Simulation summary

hexagonal BS (boron monosulfide) (P63/mmc) by PBE0 → electronic band gap at the PBE0 level 3.35 eV [measured: BS (rhombohedral (r-BS), R-3m): optical gap 3.1 eV (powder, absorption onset at 400 nm, p-type, UV-vis absorption)]
Ba2HfO4 (I4/mmm) by PBE0 → electronic band gap at the PBE0 level 5.58 eV
La2BeO4 (Pnma) by PBE0 → electronic band gap at the PBE0 level 5.08 eV
triclinic Hf15SrO31 (P1) by PBE0 → electronic band gap at the PBE0 level 5.55 eV
orthorhombic ZnSi2O5 (Pnnm) by PBE0 → electronic band gap at the PBE0 level 5.30 eV